Computed values

Al4GaInP6 (P3m1), neutral In_P (site 5 of 6), calculated in a cell of 36 atoms by GGA-PBEsol (remark: doubtful: the moment doesn't fit the electron count, so bands are partly filled on this k-mesh) => net μ_spin per cell 1.749 Bohr magnetons, maximum atom-resolved spin moment 0.228 Bohr magnetons
Hf2N2Se(11-20) surface (P6_3/mmc), d_slab = 7.2 Å by r2SCAN+D3(BJ)-ATM => theoretical minimum vertical band gap 1.917 eV
Zr2Al3 (Fdd2), (100) surface, 4.8 Å film by N12 => E_vac − EF 3.62 eV
AgBa3Sb2O9 (P-3m1), neutral H_i, pure-element reservoirs, 45-atom supercell by r²SCAN (remark: doubtful: a missing or small moment may come from starting with too little spin, or none) => formation enthalpy -1.01 eV
Ba5Bi2P (P-1), neutral Bi vacancy, 32-atom cell by r2SCAN+SOC => DOS within ~0.4 eV of EF 0.635 states/eV per atom
Zr4Pt4Si3Ge (Pm) by GGA-PBEsol => formation enthalpy -1.20 eV per atom
SnLa5Te4 (I4/m), Y_La (next to 1 Sn and 5 Te), 1 in every 15 substituted by GGA-PBEsol => energy of substitution 0.38 eV
Al4P3As (Amm2), neutral Vac_As, calculated in a cell of 32 atoms by LDA (remark: doubtful) => net μ_spin per cell 0.408 Bohr magnetons, maximum atom-resolved spin moment 0.026 Bohr magnetons
Au3Pd3Mg (P6_3/m), Cu_Pd, 1 in every 12 substituted by PET-OMat-S (machine-learned potential) => energy of substitution 0.29 eV
potassium plumbate (Cmc2_1), N_O (next to 2 Pb), 1 in every 18 substituted by r²SCAN => net μ_spin per cell 1 Bohr magnetons, maximum atom-resolved spin moment 0.854 Bohr magnetons
Sn2CdBeAs4(100) surface (I-4), d_slab = 14.5 Å by GGA-PBEsol => EA 4.03 eV
FeSbSe(010) surface (P2_1/c), d_slab = 9.0 Å by r2SCAN+rVV10 => E_surf 1.22 J/m²
CdI2 (P-3m1), Se substituting for I (site 2 of 5), 1 in 30 by r2SCAN+D3(BJ) => net μ_spin per cell 1 Bohr magnetons, maximum atom-resolved spin moment 0.565 Bohr magnetons
Sn4GeS4Se (Cm), In_Sn (site 1 of 4), 1 in every 12 substituted by rMS-RPBEl (remark: doubtful: it includes the strain energy of another functional's geometry) => energy of substitution 0.26 eV
stannite-type HgCu2GeTe4 by GGA-PBEsol => compression modulus 54 GPa
AgLaBaS3 (Cmcm), Sb_S (5-fold site), 1 in every 18 substituted by GGA-PBEsol (remark: doubtful) => theoretical largest energy gap near the Fermi level 0.773 eV